Formula & System & Functional & Remark & Initial-state ΔBE(O 1s) vs. the O mean in the defect-free film [eV] & Defect-induced initial-state shift in the O 1s binding energy of the same atom [eV] \\
\hline
amorphous In-Ga-Zn oxide (In:Ga:Zn = 10:1:1) & O atom (bonded to 3 In and 1 Zn; 3.04 Å from the defect) at interstitial H (charge -1; as H on metal; nearest metals In at 1.7 Å, In at 2.2 Å, Zn at 2.3 Å, Zn at 3.4 Å and In at 3.5 Å) & DFT-r2SCAN & not checked against measurements; a learned potential made the glass; usually not the lowest form at this charge; includes a lasting rearrangement of the glass; without the cell's charged background, about 0.2 eV higher per unit of positive charge; with the core hole its sign may differ & 0.75 & 0.22 \\
amorphous phase of InGaZnO₄ (3 K/ps quench) & O atom (bonded to 1 In, 1 Ga and 2 Zn; 3.50 Å from the defect) at an O vacancy holding one H (charge -1; as H on metal; the missing O was bonded to 1 In, 1 Ga and 1 Zn; nearest metals In at 1.7 Å, Ga at 1.8 Å, Zn at 2.1 Å, Zn at 2.8 Å and Ga at 3.1 Å) & DFT-r2SCAN & not checked against measurements; a learned potential made the glass; metals trap two of the electrons, and in HSE06 such forms are almost never as stable as charge +1; without the cell's charged background, about 0.2 eV higher per unit of positive charge; with the core hole its sign may differ & 0.22 & -0.11 \\
amorphous In-Ga-Zn oxide (In:Ga:Zn = 3:1:2) & O atom (bonded to 3 In, 1 Ga and 1 Zn; to 2 In and 1 Ga without the defect; 3.64 Å from the defect) at interstitial H (charge -1; as H on metal; nearest metals Ga at 1.7 Å, In at 1.9 Å, Zn at 2.2 Å, Ga at 3.0 Å and In at 3.4 Å) & DFT-r2SCAN & not checked against measurements; a learned potential made the glass; the structure isn't a minimum in HSE06; usually not the lowest form at this charge; without the cell's charged background, about 0.2 eV higher per unit of positive charge; with the core hole its sign may differ & 0.44 & -0.19 \\
In-Ga-O in the amorphous phase (In:Ga at. ratio 3:1) & O atom (bonded to 3 In; 2.76 Å from the defect) at an O vacancy holding one H (charge +1; as H on metal; the missing O was bonded to 3 In; nearest metals In at 2.0 Å, In at 2.1 Å, In at 2.2 Å, In at 3.7 Å and In at 3.7 Å) & DFT-r2SCAN & not checked against measurements; a learned potential made the glass; without the cell's charged background, about 0.2 eV higher per unit of positive charge; with the core hole its sign may differ & 0.09 & 0.26 \\
amorphous In-Ga-Zn-O (In:Ga:Zn = 2:1:2) & O atom (bonded to 1 In, 1 Ga and 1 Zn; 3.58 Å from the defect) at an O vacancy (charge +2; the missing O was bonded to 3 In; nearest metals In at 2.5 Å, In at 2.5 Å, In at 2.5 Å, In at 3.3 Å and Zn at 3.4 Å) & DFT-r2SCAN & not checked against measurements; a learned potential made the glass; includes a lasting rearrangement of the glass; without the cell's charged background, about 0.2 eV higher per unit of positive charge; with the core hole its sign may differ & 0.36 & -0.05 \\
amorphous In-Ga-Zn-O (In:Ga:Zn = 3:1:1) & O atom (bonded to 4 In; 2.99 Å from the defect) (the lower in shift of 2 such) at interstitial H (charge -1; as H on metal; nearest metals In at 2.0 Å, In at 2.0 Å, In at 2.8 Å, In at 2.9 Å and In at 3.0 Å) & DFT-r2SCAN & not checked against measurements; a learned potential made the glass; usually not the lowest form at this charge; includes a lasting rearrangement of the glass; without the cell's charged background, about 0.2 eV higher per unit of positive charge; with the core hole its sign may differ & -0.32 & -0.06 \\
amorphous In-Zn oxide (In:Zn = 1:2) & O atom (bonded to 2 In and 1 Zn; 2.95 Å from the defect) at an O vacancy holding one H (charge +1; as H on metal; the missing O was bonded to 3 In and 1 Zn; nearest metals Zn at 2.1 Å, In at 2.1 Å, In at 2.6 Å, In at 3.1 Å and In at 3.2 Å) & DFT-r2SCAN & not checked against measurements; a learned potential made the glass; without the cell's charged background, about 0.2 eV higher per unit of positive charge; with the core hole its sign may differ & -0.39 & 0.19 \\
amorphous In-Ga-Zn oxide (In:Ga:Zn = 1:2:1) & O atom (bonded to 1 In and 2 Ga; 3.81 Å from the defect) at interstitial H (charge +1; as a hydroxyl; nearest metals Zn at 2.5 Å, Zn at 2.5 Å, Zn at 2.5 Å, Ga at 3.2 Å and Ga at 3.2 Å) & DFT-r2SCAN & not checked against measurements; a learned potential made the glass; without the cell's charged background, about 0.2 eV higher per unit of positive charge; with the core hole its sign may differ & 0.00 & -0.08 \\
amorphous In-Ga-Zn oxide (In:Ga:Zn = 2:3:1) & O atom (bonded to 3 In and 1 Ga; 2.88 Å from the defect) at interstitial H (charge -1; as a hydroxyl; nearest metals Ga at 2.3 Å, Ga at 2.4 Å, Ga at 2.5 Å, In at 2.5 Å and In at 2.8 Å) & DFT-r2SCAN & not checked against measurements; a learned potential made the glass; it may ionize in a larger cell; metals trap two of the electrons, and in HSE06 such forms are almost never as stable as charge +1; without the cell's charged background, about 0.2 eV higher per unit of positive charge; with the core hole its sign may differ & -0.21 & -0.27 \\
amorphous Ga₂O₃ & O atom (bonded to 3 Ga; 2.95 Å from the defect) at an O vacancy (charge 0; the missing O was bonded to 3 Ga; nearest metals Ga at 1.4 Å, Ga at 1.5 Å, Ga at 2.3 Å, Ga at 3.2 Å and Ga at 3.6 Å) & DFT-r2SCAN & not checked against measurements; a learned potential made the glass; with the core hole its sign may differ & -0.20 & -0.30 \\
amorphous In-Ga-Zn oxide (In:Ga:Zn = 1:1:2) & O atom (bonded to 2 In, 1 Ga and 1 Zn; 2.82 Å from the defect) at an O vacancy holding one H (charge +1; as H on metal; the missing O was bonded to 1 In, 1 Ga and 1 Zn; nearest metals Ga at 1.6 Å, In at 2.1 Å, Zn at 2.4 Å, Zn at 3.2 Å and Zn at 3.3 Å) & DFT-r2SCAN & not checked against measurements; a learned potential made the glass; without the cell's charged background, about 0.2 eV higher per unit of positive charge; with the core hole its sign may differ & 0.43 & 0.17 \\
amorphous In-Ga-Zn-O (In:Ga:Zn = 2:1:3) & O atom (bonded to 2 In, 1 Ga and 1 Zn; 2.84 Å from the defect) at an O vacancy holding two H (charge 0; as two H on metals; the missing O was bonded to 1 In and 2 Zn; nearest metals Zn at 2.2 Å, In at 2.2 Å, Zn at 2.4 Å, In at 2.9 Å and Zn at 3.2 Å) & DFT-r2SCAN & not checked against measurements; a learned potential made the glass; with the core hole its sign may differ & 0.31 & -0.06 \\
In-Zn-O in the amorphous phase (In:Zn at. ratio 1:1) & O atom (bonded to 3 In and 1 Zn; 3.92 Å from the defect) at an O vacancy holding two H (charge +2; as one H on metal and a hydroxyl; the missing O was bonded to 4 In; nearest metals In at 2.0 Å, In at 2.1 Å, In at 2.4 Å, In at 2.6 Å and In at 3.5 Å) & DFT-r2SCAN & not checked against measurements; a learned potential made the glass; without the cell's charged background, about 0.2 eV higher per unit of positive charge; with the core hole its sign may differ & 0.26 & -0.03 \\
amorphous In-Ga oxide (In:Ga = 2:1) & O atom (bonded to 3 In and 1 Ga; 2.97 Å from the defect) at an O vacancy holding two H (charge +2; as one H on metal and a hydroxyl; the missing O was bonded to 4 In; nearest metals In at 2.1 Å, In at 2.2 Å, In at 2.3 Å, In at 2.6 Å and In at 3.6 Å) & DFT-r2SCAN & not checked against measurements; a learned potential made the glass; without the cell's charged background, about 0.2 eV higher per unit of positive charge; with the core hole its sign may differ & 0.13 & 0.03 \\
amorphous In-Ga-Zn oxide (In:Ga:Zn = 5:1:3) & O atom (bonded to 2 In and 1 Ga; 2.87 Å from the defect) at an O vacancy holding one H (charge +1; as H on metal; the missing O was bonded to 2 In and 1 Zn; nearest metals In at 2.1 Å, In at 2.1 Å, Zn at 2.2 Å, In at 3.2 Å and Zn at 3.2 Å) & DFT-r2SCAN & not checked against measurements; a learned potential made the glass; without the cell's charged background, about 0.2 eV higher per unit of positive charge; with the core hole its sign may differ & 0.46 & 0.21 \\
amorphous In-Ga-Zn-O (In:Ga:Zn = 1:1:4) & O atom (bonded to 3 Zn; to 4 Zn without the defect; 3.34 Å from the defect) at an O vacancy holding one H (charge -1; as H on metal; the missing O was bonded to 1 Ga and 2 Zn; nearest metals Zn at 1.6 Å, Zn at 1.7 Å, Zn at 2.1 Å, Zn at 2.2 Å and Zn at 3.3 Å) & DFT-r2SCAN & not checked against measurements; a learned potential made the glass; it may ionize in a larger cell; metals trap two of the electrons, and in HSE06 such forms are almost never as stable as charge +1; includes a lasting rearrangement of the glass; without the cell's charged background, about 0.2 eV higher per unit of positive charge; with the core hole its sign may differ & -0.70 & -0.34 \\